DFT results

Task: estimate the PET-OMAD-S (machine-learned potential) result for PtRh [R-3m].
Answer: shear modulus (Hill average) 125.5 GPa, Young's modulus (Hill average) 327.4 GPa, elastic constant C11 456.3 GPa, elastic constant C12 203.7 GPa, elastic constant C13 175.9 GPa and elastic constant C33 481.2 GPa

Q: What does r2SCAN meta-GGA give for ordered Zr$_{0.5}$Ti$_{1.5}$C [Pm]?
A: The density is 5.036 g/cm³, the mean distance to the nearest neighbour is 2.137 Å, the lattice constant a is 5.301 Å, the lattice constant b is 3.147 Å, the lattice constant c is 5.444 Å and the β of the conventional cell is 110.0 °.